Calculations on Sr3Sn2MoO9 [C2/m, #12] with r2SCAN+U yield a magnetic moment of 0.00 μB/atom. With r²SCAN, we obtain for Ba3IrO6 [P4/mnc, #128] a magnetic moment of 0.00 μB/atom. With r²SCAN, we obtain for Ba2La4CuPtO10 [Cmmm, #65] a magnetic moment of 0.06 μB/atom. Calculations on pentlandite nonacobalt octasulfide with r²SCAN yield a magnetic moment of 0.00 μB/atom. Calculations on BaTi6O12 [C2/m, #12] with r2SCAN+U yield a magnetic moment of 0.11 μB/atom. Calculations on NbVO4 [P2_1/c, #14] with r2SCAN+U yield a magnetic moment of 0.00 μB/atom. Calculations on Sc3MoO7 [C222_1, #20] with r2SCAN+U yield a magnetic moment of 0.09 μB/atom. Calculations on rubidium trichloromanganate [Pm-3m, #221] with r2SCAN+U yield a magnetic moment of 0.00 μB/atom.